compound & symmetry & system & functional & remark & result \\
\hline
substitutional Na on the Nb site in amorphous NbN & - & mean over sites & DFT-r2SCAN & a learned potential made the glass & Bader charge of Na 0.81 e; Bader volume of Na 6.6 Å3; local magnetic moment of Na 0 μB; minimum interatomic distance to Na 2.23 angstrom \\
TaN & P-62m & Na at the Ta position (Na(Ta)), the lowest of the inequivalent sites & DFT-r2SCAN & - & Bader charge on Na 0.82 e; magnetic moment on the Na atom 0 μB; Ω_rel 0.7 Å3; d_min(Na-N) 2.25 angstrom; d_min(Na-Ta) 2.87 angstrom \\